{"formula": "hexagonal Be(0001) grown on rock-salt CdO(100)", "xc": "r²SCAN+rVV10", "minimum distance across the interface d_min [Å]": 1.54, "interfacial dipole energy [eV]": 1.73}
{"formula": "MoSeTe/ZrS2 heterobilayer", "xc": "r²SCAN+rVV10 with HSE06 band edges", "remark": "unreliable, as it has next to no gap; this method failed a lab check: barrier for holes", "valence band lineup (ZrS2 measured from MoSeTe) [eV]": -1.60}